First-principles data

According to r²SCAN + spin-orbit coupling, electrons in Ca4PdO6 (space group R-3c) has a highest power factor over relaxation time (300 K) of 17 ×10¹⁰ W/(m K² s), a highest power factor over relaxation time (600 K) of 32 ×10¹⁰ W/(m K² s) and a highest power factor over relaxation time (900 K) of 35 ×10¹⁰ W/(m K² s).
According to r²SCAN + spin-orbit coupling, electrons in yttrium bromide (space group R-3) has a Seebeck coefficient at 300 K (doping 1e+18 per cm³) of -732 μV/K, a Seebeck coefficient at 300 K (doping 1e+19 per cm³) of -533 μV/K, a Seebeck coefficient at 300 K (doping 1e+20 per cm³) of -335 μV/K and a Seebeck coefficient at 300 K (doping 1e+21 per cm³) of -141 μV/K.
At the r2SCAN meta-GGA level, pyrite iron disulfide (space group Pa-3) shows a nearest neighbours (S–S) of 2.15 Å and a nearest neighbours (Fe–S) of 2.26 Å.
According to r2SCAN meta-GGA, wurtzite-derived orthorhombic zinc tin nitride (space group Pna2<sub>1</sub>) has a largest longitudinal e of 0.94 C/m², a largest longitudinal d of 5.0 pC/N, a largest shear d of 7.1 pC/N, a size of hydrostatic d of 0.1 pC/N, a largest longitudinal g of 40.2 mV m/N and a largest thickness coupling k2 of 2.6 %.
At the r2SCAN meta-GGA level, FeNiS<sub>4</sub> (space group P2<sub>1</sub>/c) shows an energy of formation of -0.5 eV/atom.
According to r²SCAN and r²SCAN+rVV10, Ba2MgP2 (space group Cmc21) has a refractive indices for light polarised (along a) of 2.761, a refractive indices for light polarised (along b) of 2.685 and a refractive indices for light polarised (along c) of 2.798.
According to r2SCAN meta-GGA, intermetallic Tb2Au2In (space group P4/mbm, tetragonal) has a resistivity at 300 K (a) of 76 μΩ cm and a resistivity at 300 K (c) of 32 μΩ cm.
According to r²SCAN+U, CdO<sub>3</sub>V (space group Pnma) has a rms displacement along one axis at 0 K (Cd) of 0.039 Å, a rms displacement along one axis at 0 K (V) of 0.038 Å and a rms displacement along one axis at 0 K (O) of 0.059 Å.
According to r²SCAN + spin-orbit coupling, C<sub>4</sub>IrSc<sub>3</sub> (space group C2/m) (remark: The undoped crystal's own electrons and holes change the coefficient by 10 μV/K or more up to 10²¹ per cm³ at 300 K, up to 10²¹ at 600 K and up to 10²¹ at 900 K, and the second set's often at heavier doping and lower temperature too. Those values hang on the overlap, and on giving electrons and holes the same relaxation time. r2SCAN can close a real gap) has a undoped Seebeck coefficient (best conducting, 300 K) of 19 μV/K, a undoped Seebeck coefficient (best conducting, 600 K) of 22 μV/K, a undoped Seebeck coefficient (best conducting, 900 K) of 27 μV/K, a undoped Seebeck coefficient (second, 300 K) of 36 μV/K, a undoped Seebeck coefficient (second, 600 K) of 10 μV/K and a undoped Seebeck coefficient (second, 900 K) of -9 μV/K.
At the r²SCAN+U level, AlCo<sub>2</sub>O<sub>4</sub> (space group Imma) shows an energy above hull of 0.0 meV/atom and a density of 5.23 g/cm³.
At the r2SCAN meta-GGA level, Al(IO3)3 (space group P63) shows a mean phonon frequency (Al) of 392 cm-1, a mean phonon frequency (I) of 197 cm-1 and a mean phonon frequency (O) of 437 cm-1.
At the HSE06 + spin-orbit coupling level, holes in InAs3O9 (space group Cc) shows a Seebeck coefficient at 600 K (doping 1e+18 per cm³) of 736 μV/K, a Seebeck coefficient at 600 K (doping 1e+19 per cm³) of 538 μV/K, a Seebeck coefficient at 600 K (doping 1e+20 per cm³) of 340 μV/K and a Seebeck coefficient at 600 K (doping 1e+21 per cm³) of 148 μV/K.
At the PBEsol + spin-orbit coupling level, GaPtTh (space group P-62m) shows a superconducting temperature at other mu star (0.10) of 0.00 K and a superconducting temperature at other mu star (0.16) of 0.00 K.
At the r2SCAN meta-GGA level, B<sub>2</sub>Ba<sub>2</sub>CuO<sub>6</sub> (space group C2/m) shows a net moment of 0.0 μB/atom.
At the r²SCAN + spin-orbit coupling level, holes in AgGaLa<sub>2</sub>S<sub>5</sub> (space group Cmc2<sub>1</sub>) (remark: The undoped crystal's own electrons and holes change the coefficient by 10 μV/K or more up to 10¹⁸ per cm³ at 900 K, and the second set's often at heavier doping and lower temperature too. Those values hang on the gap, and on giving electrons and holes the same relaxation time. r2SCAN usually makes a gap too narrow. HSE06 gives these bands a gap of 2.11 eV) shows a Seebeck coefficient at 300 K (doping 1e+18 per cm³) of 710 μV/K, a Seebeck coefficient at 300 K (doping 1e+19 per cm³) of 512 μV/K, a Seebeck coefficient at 300 K (doping 1e+20 per cm³) of 317 μV/K and a Seebeck coefficient at 300 K (doping 1e+21 per cm³) of 139 μV/K.
According to r2SCAN meta-GGA, Na6ZnS4 (space group P63mc) has an elastic constant (C11) of 59.4 GPa, an elastic constant (C12) of 29.6 GPa, an elastic constant (C13) of 20.3 GPa, an elastic constant (C33) of 53.0 GPa and an elastic constant (C44) of 16.2 GPa.